{"compound": "LiAlSiO4", "space_group": "I-4", "method": "r²SCAN+D4", "magnetization M [μ_B/atom]": 0.00}
{"compound": "α-Fe2O3", "space_group": "R-3c", "method": "PBE+U", "density ρ [g cm⁻³]": 5.07, "measured": "density 5.26 g/cm³ (hematite, from specific gravity)"}